Simulation summary

At the r2SCAN+rVV10 level, N2H4 on fluorinated rutile SnO2(110) (4.7 terminal F and 4.7 bridging F per nm²) (molecularly adsorbed at 0.78 per nm²) shows a shortest bond from adsorbate N to surface Sn of 2.28 Å, a shortest hydrogen bond (N-H···F, from the adsorbate's H to the acceptor) of 2.09 Å, a largest change in N-H bond length on adsorption of 0.011 Å and a largest change in N-N bond length on adsorption of -0.009 Å.